Simulation summary

crystal, case, method, remark, result
a regular C-C bond with added 2 H near the interface of SiO2 on the polar faces of 4H-SiC (model 4), "1.1 Å into the 4H-SiC from interface 1, the Si face, (0001), of 4H-SiC against SiO2", DFT (r2SCAN), one site in one model; the passivant doesn't stay bonded at the defect; its depth differs with its charge; the same calculation in HSE06 missed its lab check, "ε(+2/0) − E_VBM, 4H-SiC 0.04 eV"
"oxygen vacancy with N added, close to the interface between Al2O3 and 4H-SiC(0001)", "0.8 Å into the a-Al2O3 from interface 1, (0001) Si face of 4H-SiC in contact with Al2O3", TASK, one site in one model; includes a wider rearrangement of the stack; the same calculation in HSE06 missed its lab check, "ε(0/-1) − E_VBM, 4H-SiC 0.57 eV"